Crystal  Symmetry  System  Functional  Result
wurtzite-stannite Cu2ZnSiSe4  -  gap: own, wavelength: 589, thickness: 500  r2SCAN  theoretical energy of the absorption threshold above the fundamental gap 0.24 eV; theoretical Kane energy parameter of the lowest vertical band-to-band transition 1.27 eV; n(589 nm) 2.97; double refraction for 589 nm light 0.186
CdTi2O5 (cadmium titanium oxide)  Cmcm  gap: HSE06, wavelength: 589, thickness: 500  an independent-particle absorption spectrum (r2SCAN, shifted to HSE06's gap)  theoretical energy of the absorption threshold above the fundamental gap 0.03 eV; n(589 nm) 1.95; double refraction for 589 nm light 0.167
In3CrO6 (indium chromium oxide)  Ia-3  gap: own, wavelength: 589, thickness: 500  r2SCAN+U  theoretical energy of the absorption threshold above the fundamental gap 1.00 eV; theoretical Kane energy parameter of the lowest vertical band-to-band transition 0.00 eV; n(589 nm) 2.23; double refraction for 589 nm light 0.000
Ag2Ta4O11 (silver tantalum oxide)  R-3c  gap: own, wavelength: 589, thickness: 500  r2SCAN  theoretical energy of the absorption threshold above the fundamental gap 0.32 eV; theoretical Kane energy parameter of the lowest vertical band-to-band transition 0.00 eV; n(589 nm) 2.31; double refraction for 589 nm light 0.107